Within HSE06 on r2SCAN geometries, an O atom (bonded to 1 In and 2 Ga; 2.97 Å from the defect) at an O vacancy (charge +2; the missing O was bonded to 2 Ga and 1 Zn; nearest metals Zn at 1.7 Å, Ga at 2.6 Å, Ga at 2.8 Å, Ga at 3.6 Å and Ga at 3.7 Å) in amorphous InGaZnO4 of low density (5.24 g/cm³) (remark: such values missed their lab check; a learned potential made the glass; includes a lasting rearrangement of the glass) is found to have a C_Q(¹⁷O) of 6.14 MHz.